DFT results

a free film of layered hexagonal (P63/mmc) GaN (bare, simple bulk/surface-energy estimate with no other terms) was studied in PBEsol on r²SCAN+rVV10 geometries (remark: the same calculation in r2SCAN+rVV10 missed its lab check; rough under about 2 nm), where its thickness below which it is more stable than the wurtzite (P63mc) phase (at that phase's density) equals 0.83 nm.